According to LAK with a full core hole on r²SCAN geometries, an O atom (neighbours Zn at 1.91 Å (which has 4 O), Zn at 1.96 Å (4 O), In at 2.09 Å (5 O)) in low-density amorphous structure of InGaZnO4 at 4.75 grams per cubic centimetre (defect-free, quenched sample 2, 1 eV broadening, energy scale calibrated to ZnO's measured peak) (remark: not checked against measurements; a learned potential made the glass) has a X-ray absorption cross-section σ at O K-edge peak 1 of 2 of 0.92 Mb and a maximum cross-section σ_max of O K-edge absorption peak 2 of 2 of 0.56 Mb.